First-principles data

- Fe3 Mn1 Si4 (R3, No. 146): rMS-RPBEl magnetic moment 0.53 μB per atom